{"compound": "β-Ga2O3", "system": "Si substituting for Ga, q = +1, 4-fold coordinated Ga site, host Ga–O bond lengths 1.84–1.87 Å", "method": "DFT (r2SCAN)", "remark": "such values missed their lab check, which had only other elements", "initial-state Ga 2p binding-energy shift from the perfect crystal (mean over 2 atoms 3.0 Å from the defect's centre) [eV]": 0.54, "initial-state Ga 2p binding-energy shift from the perfect crystal (one atom 3.3 Å from the defect's centre, the lower in value of 2 sorts there) [eV]": 0.34, "initial-state Ga 2p binding-energy shift from the perfect crystal (mean over 4 atoms 3.3 Å from the defect's centre, the higher in value of 2 sorts there) [eV]": 0.46}